HfMo2Mn in R-3m | r2SCAN | density 10.61 g/cm³ | energy above competing phases 84 meV/atom | cohesive energy 5.26 eV/atom | states at Fermi level 0.74 per eV per atom